| Compound | Space group | System | Theory | Remark | H–Ga bond length at the defect [Å] |
|---|---|---|---|---|---|
| beta-Ga2O3 | C2/m | vacancy of O next to interstitial H, charge +1, at a 3-fold site of O, Cs symmetry | HSE06 at r²SCAN's lattice | the H fills the vacancy | 1.630 |